| Crystal | Space group | Method | Result |
|---|---|---|---|
| Al6MoTi | P4/mmm, No. 123 | DFT-r2SCAN | bulk modulus 134 GPa |
| MgBa2S3 | Pnma, No. 62 | r2SCAN+rVV10 | electron mass (along b) 0.37 m_e; electron mass (along a) 0.77 m_e; electron mass (along c) 0.86 m_e |